RPBE predicts that the Si adatom on MnP-structured IrSi(010) with mixed Ir–Si termination (ideal bulk termination) (remark: not checked against measurements; the perfect crystal would probably distort at 0 K; this ideal face wouldn't be stable in equilibrium; the crystal distorts easily, so it may depend on the cell; may not be converged with the cell's size) has an E_f^eff at 300 °C (relative to stoichiometric bulk) of 0.80 eV.